Calculated properties

crystal & symmetry & method & calculated band gap [eV] \\
\hline
Ta-Mn-Ru-Al compound TaMnRuAl & F$\bar{4}$3m, #216 & DFT-LDA & 0.00 \\